{"compound": "CdZnO₂", "space_group": "Cmc2₁, no. 36", "method": "r2SCAN", "hole effective mass along the a axis [m_0]": 0.53, "effective mass of holes in the c direction [m_0]": 1.6, "hole eff. mass (b direction) [m_0]": 9.0}
{"compound": "w-boron nitride", "space_group": "P6₃mc, no. 186", "method": "r2SCAN", "hole effective mass in the ab plane [m_0]": 0.81, "effective mass of holes in the c direction [m_0]": 1.3}
{"compound": "LuCu₂ScO₂Se₂", "space_group": "P4mm, no. 99", "method": "r2SCAN", "hole effective mass in the ab plane [m_0]": 0.58, "effective mass of holes in the c direction [m_0]": 2.9}
{"compound": "EuSiN₂", "space_group": "I4̄2d, no. 122", "method": "r2SCAN", "hole effective mass in the ab plane [m_0]": 16, "effective mass of holes in the c direction [m_0]": 16}
{"compound": "TlLuS₂", "space_group": "R3̄m, no. 166", "method": "r2SCAN", "hole effective mass in the ab plane [m_0]": 0.70, "effective mass of holes in the c direction [m_0]": 0.19}
{"compound": "LiMgCoF6", "space_group": "P42nm", "method": "r2SCAN+U", "effective mass of holes in the c direction [m_0]": 16}
{"compound": "NaIBr3", "space_group": "P-1", "method": "r2SCAN+rVV10", "hole effective mass mh* at 16° from the (100) normal [m_0]": 0.47, "mh* (19° from b*) [m_0]": 2.1, "effective hole mass along a direction tilted 18° from the c axis [m_0]": 12}
{"compound": "BaCu2TiS4", "space_group": "I222", "method": "r2SCAN", "effective mass of holes in the c direction [m_0]": 0.41, "hole eff. mass (b direction) [m_0]": 0.57, "hole effective mass along the a axis [m_0]": 1.6}
{"compound": "La₃MgAlSe₇", "space_group": "P6₃, no. 173", "method": "r2SCAN+rVV10", "hole effective mass in the ab plane [m_0]": 1.2, "effective mass of holes in the c direction [m_0]": 0.94}
{"compound": "LiLuP₂S₆", "space_group": "C2/c, no. 15", "method": "r2SCAN+rVV10", "hole effective mass at 19° from the a axis [m_0]": 1.3, "mh* (19° from c*) [m_0]": 3.6, "hole eff. mass (b direction) [m_0]": 6.7}
{"compound": "Li₄Sr₃Si₂N₆", "space_group": "C2/m, no. 12", "method": "r2SCAN", "hole eff. mass (b direction) [m_0]": 0.58, "effective mass of holes in a direction inclined at 9° to [101] [m_0]": 0.69, "effective mass of holes in a direction inclined at 8° to [101̄] [m_0]": 9.7}
{"compound": "C₅H₁₂CdCl₃N", "space_group": "Cc, no. 9", "method": "r2SCAN+rVV10", "hole effective mass at 7° from the a axis [m_0]": 1.2, "mh* (7° from c*) [m_0]": 4.1, "hole eff. mass (b direction) [m_0]": 33}
{"compound": "Fr₂AgCl₅", "space_group": "I4mm, no. 107", "method": "r2SCAN+rVV10", "hole effective mass in the ab plane [m_0]": 3.2, "effective mass of holes in the c direction [m_0]": 1.4}
{"compound": "C₁₂H₁₁N₃O₄", "space_group": "P2₁, no. 4", "method": "r2SCAN+rVV10", "hole eff. mass (b direction) [m_0]": 8.7}
{"compound": "Tl₃Pm₂HoSe₆", "space_group": "C2/m, no. 12", "method": "r2SCAN+rVV10", "hole effective mass mh* normal to the (001) plane [m_0]": 0.17, "hole effective mass along the a axis [m_0]": 0.41, "hole eff. mass (b direction) [m_0]": 0.41}
{"compound": "Li₂NpPuBr₈", "space_group": "P1̄, no. 2", "method": "r2SCAN+rVV10", "effective hole mass along a direction tilted 6° from the c axis [m_0]": 7.3, "effective mass of holes in a direction inclined at 13° to [110] [m_0]": 14}
{"compound": "Ca₂GeS₄", "space_group": "P2₁, no. 4", "method": "r2SCAN", "hole eff. mass (b direction) [m_0]": 0.61, "hole effective mass mh* at 18° from the (100) normal [m_0]": 4.4, "effective hole mass along a direction tilted 18° from the c axis [m_0]": 6.4}
{"compound": "Tl₂GeTeO₆", "space_group": "R3, no. 146", "method": "r2SCAN+rVV10", "hole effective mass in the ab plane [m_0]": 0.82, "effective mass of holes in the c direction [m_0]": 0.41}
{"compound": "Na2UB2O7", "space_group": "C2/c", "method": "r2SCAN", "hole eff. mass (b direction) [m_0]": 1.3, "effective mass of holes in the [101] direction [m_0]": 1.7, "effective mass of holes in a direction inclined at 5° to [101̄] [m_0]": 5.0}
{"compound": "C₁₄H₁₀N₄O₃", "space_group": "P1̄, no. 2", "method": "r2SCAN+rVV10", "hole mass mh at 8° off the b-axis [m_0]": 2.2, "hole effective mass mh* at 14° from the (100) normal [m_0]": 3.4, "hole effective mass mh* normal to the (001) plane [m_0]": 44}
{"compound": "TlHgGaF₆", "space_group": "P312, no. 149", "method": "r2SCAN", "hole effective mass in the ab plane [m_0]": 1.8, "effective mass of holes in the c direction [m_0]": 1.3}
{"compound": "C₆H₁₈Cl₄MnN₂", "space_group": "P2₁/c, no. 14", "method": "r2SCAN+rVV10", "effective mass of holes in the c direction [m_0]": 8.6, "hole eff. mass (b direction) [m_0]": 11}
{"compound": "Tl₂CrTi₂S₆", "space_group": "P1̄, no. 2", "method": "r2SCAN", "mh* (14° from b*) [m_0]": 0.65, "hole effective mass along the a axis [m_0]": 11, "hole effective mass mh* normal to the (001) plane [m_0]": 33}
{"compound": "zirconium titanate", "space_group": "P2₁/c, no. 14", "method": "r2SCAN", "effective hole mass along a direction tilted 15° from the c axis [m_0]": 2.0, "hole eff. mass (b direction) [m_0]": 2.4, "hole effective mass mh* at 15° from the (100) normal [m_0]": 2.9}